{"compound": "V-doped polar orthorhombic (Pca2_1) Hf0.5Zr0.5O2 with V on 12.5% of the cation sites and compensating vacancies on 3.12% of the cation sites", "system": "σ = 0, single SQS configuration, Zr14Hf13V4O64", "method": "r2SCAN+rVV10", "remark": "not checked against measurements", "cell parameter a [angstrom]": 5.314, "b [angstrom]": 4.992, "lattice constant c [angstrom]": 5.055}
{"compound": "wz-AlN:Be,Zr with 12.5% Be and 12.5% Zr as percentages of all cation sites", "system": "σ = 0, single SQS configuration, Al36Be6Zr6N48", "method": "r2SCAN", "remark": "not checked against measurements", "cell parameter a [angstrom]": 3.160, "lattice constant c [angstrom]": 4.937}